DFT results

* a-GaZnO (Ga:Zn = 1:2), O atom (bonded to 1 Ga and 3 Zn; 2.91 Å from the defect) at interstitial H (charge +1; as a hydroxyl; nearest metals Zn at 2.5 Å, Zn at 2.5 Å, Zn at 2.7 Å, Zn at 2.9 Å and Zn at 3.2 Å): r²SCAN (remark: not checked against measurements; a learned potential made the glass; includes a lasting rearrangement of the glass; without the cell's charged background, about 0.2 eV higher per unit of positive charge; with the core hole its sign may differ) initial-state O 1s binding-energy shift (relative to its element's mean in the defect-free film) 0.15 eV, initial-state O 1s binding-energy shift (relative to the same atom without the defect) -0.03 eV
* pristine copper (111) substrate, surface Cu atom (bonded to 9 Cu, and to Cl of the adsorbate; level with the adsorbate-free surface's top heavy atom; one of 6 alike) beside reacted GeCl2 (split into Ge (on Cu) and 2 × Cl (on Cu)), at a coverage of 1.14/nm²: PBEsol ΔSCF on r2SCAN+rVV10 geometries (remark: its lab check passed, but had no case like this; other products may be lower) core-level Cu 2p3/2 binding energy (from the Fermi level, calibrated to one measured line) 932.62 eV, core-level Cu 2p3/2 binding-energy shift (relative to the substrate's own line) -0.20 eV
* cubic Rh (Fm3̄m, cubic), La impurity: optB86b-vdW on r2SCAN geometries (remark: the same calculation in r2SCAN missed its lab check on differences between solutes) equilibrium activation energy of diffusion by vacancies, from its most stable site 2.91 eV
* HfO₂ in the polar orthorhombic Pca2_1 structure with Gd replacing 12.5% and Ti replacing 6.25% of the cations, charge-balanced by vacancies on 3.12% of the O sites, unstressed, a single quasi-random Hf₂₆Gd₄Ti₂O₆₂ supercell, uniform P reversal in which polar and spacer layers trade places: r2SCAN+rVV10 (remark: not checked against measurements; the polar phase is strongly distorted) switching barrier 60.4 meV per formula unit, energy of the reversed state relative to the start, with the dopants left in place 54.2 meV per formula unit, spontaneous polarization (half the charge switched along c) 39.6 μC/cm²
* wurtzite GaN, Al in an interstitial position, in the q = +3 charge state: PBEsol (partly with r2SCAN force constants) + T-matrix (remark: not checked against measurements; the defect's scattering is probably a little low; a weak resonance can come from the cell's size) resonant phonon-scattering frequency 2.9 THz
* glassy SiO_x at x = 1.5 (Si₄₄O₆₆ structural model), reaction Si-Si + HF → Si-F + H-Si of one molecule with one Si-Si bond, one typical bond, r = 2.33 Å, attacked Si with CN_O = 1 and CN_Si = 3, leaving Si with CN_O = 3 and CN_Si = 1, leaving-atom angles to the bond 105°/110°/115°: PBE0-D3(BJ) on r2SCAN+rVV10 geometries (remark: not checked against measurements; the glass is a bond-switching model) energy of the molecule beside the bond before it reacts (relative to the free gas and the empty glass) 0.14 eV
* lanthanum-doped Hf₀.₅Zr₀.₅O₂, monoclinic P21/c polymorph, 6.25% cation-site substitution, 1.56% of O sites vacant as compensation, in-plane cell vectors of the polar phase's (111) plane scaled by +3% biaxial strain, own orientation of lowest energy, one special quasi-random Hf₁₅Zr₁₅La₂O₆₃ cell: PBEsol (remark: not checked against measurements) energy relative to the polar Pca21 film -40.5 meV per formula unit
* the gas-phase dissociative electron attachment e⁻ + InCl2(OH2) → InCl2⁻ + H2O: r2SCAN-D4//ωB97X-D3(BJ) (remark: not checked against measurements) thermochemical threshold energy at 0 K -2.54 eV
* OH-terminated m-HfO₂(1̄11) (terminal OH: 2.3 nm⁻², bridging OH: 2.3 nm⁻²), surface Hf atom (bonded to 6 O, and to Cl of the adsorbate; 1.8 Å below the adsorbate-free surface's top heavy atom; one of 3 alike) beside the adsorbed product of the step O-H* + MoCl5 → O-MoCl4* + HCl, at a coverage of 0.76/nm²: r2SCAN ΔSCF on r2SCAN+rVV10 geometries (remark: its lab check passed, but had no case like this; the product may have lower forms; less sure for a transition metal in a compound) core-level Hf 4f7/2 binding-energy shift (relative to the substrate's own line) 0.26 eV, initial-state part of the Hf 4f7/2 shift (relative to the substrate's own line) 0.26 eV, final-state (screening) part of the Hf 4f7/2 shift (relative to the substrate's own line) 0.00 eV
* N substituting for O at the 180° domain wall on (100) in tetragonal BaTiO₃, under SrTiO₃ epitaxial constraint on a and b, charge state -1, defect at (0.5, 0.5, 0) in paraelectric-cell coordinates, wall area per defect 65 Å², wall advancing as a flat plane: HSE06 on r2SCAN+rVV10 geometries (remark: not checked against measurements; uncorrected for its images' field, which can attract the wall; may not be converged with the cell's length) barrier for the wall to step through the defect (easier direction) 0.396 eV, barrier for the wall to step through the defect (harder direction) 0.397 eV, highest overall climb for the wall to pass the defect (easier direction) 0.420 eV, highest overall climb for the wall to pass the defect (harder direction) 0.421 eV
* CF₂(ads) on bare α-phase Al₂O₃(0001), coverage 0.73 per nm², reacted: split into CF (on Al and O) and F (on Al), 1 C-F bond opened: r2SCAN+rVV10 (remark: not checked against measurements; other products may be lower) reactive adsorption energy from the gas (negative if exothermic) -2.63 eV
* intermediate in the aqueous cleavage of the In-O bond of In(OH)2(H2O)-OZn(OH)(H2O)2 (a cluster model of an oxide of In, Ga, Zn or Sn, such as IGZO or ITO) by F⁻, 3 further explicit waters, etchant at 1 mol/L, a path on which the metal first binds the new group; at this point: with the bond whole and a new group other than water on the metal: B3LYP-D4/C-PCM In-O distance (bond to the leaving group) 2.147 Å, In-F distance (new bond) 2.201 Å, angle between the new bond and the bond to the leaving group 82 degrees
* yttrium-doped HfO₂, monoclinic P21/c polymorph, 18.8% cation-site substitution, 4.69% of O sites vacant as compensation, σ = 0, single SQS configuration, Hf₂₆Y₆O₆₁: HSE06 on r2SCAN+rVV10 geometries (remark: not checked against measurements; the polar phase is strongly distorted) energy relative to the polar Pca21 phase -25.5 meV per formula unit
* Y single atom + 2 V_S (adjacent, both top layer) in free-standing 1H-WS₂ monolayer, adsorbed state for incidence from below: r2SCAN+rVV10 Bader charge of Y 1.47 e, Hirshfeld moment of Y 0.69 μB, net spin moment 1 μB, shortest Y-S distance 2.51 Å, shortest Y-W distance 3.50 Å
* Bi6 cluster on Mo(110), before reaction with the surface: PBEsol (remark: the same calculation in r2SCAN+rVV10 missed its lab check) energy of the heaped or upright form less the flat-lying form 4.58 eV
* monoclinic (P21/c) ZrO2 with Ba on 6.25% of the cation sites and Mo on 6.25% of the cation sites, stress-free, one quasi-random Zr28Ba2Mo2O64 cell: r²SCAN (remark: the monoclinic phase is strongly distorted) mean static permittivity (at fixed strain) 24.9, lowest principal static permittivity (at fixed strain) 19.5, middle principal static permittivity (at fixed strain) 26.6, highest principal static permittivity (at fixed strain) 28.6